PET-MAD-S 1.6+D3(BJ) (machine-learned potential) gives YAuSnS3 in Cmcm (remark: without LO-TO splitting) a top zone-centre optical mode of 351 cm^-1.
MACE-MPA-0 (machine-learned potential) predicts that rhombohedral Ga6InSb7 in R3m (remark: without LO-TO splitting) has a top zone-centre optical mode of 198 cm^-1.